Simulation summary

| Formula | Space group | Case | Theory | Electron affinity χ [eV] |
|---|---|---|---|---|
| Fe1 Sb1 Se1 | P2<sub>1</sub>/c, #14 | (010) facet, d<sub>slab</sub> = 12.1 Å | HSE06 | 4.33 |
| Tl4InBr5 | I4/m | (110) surface, 7.3 Å film | vdW-DF2 | 2.92 |
| Mo1 O2 Rb2 S2 | C2/c, #15 | (001) facet, d<sub>slab</sub> = 12.7 Å | HSE06 | 2.94 |
| Be2 S1 Se4 Zn3 | Cm, #8 | (010) facet, d<sub>slab</sub> = 7.6 Å | PBEsol | 3.28 |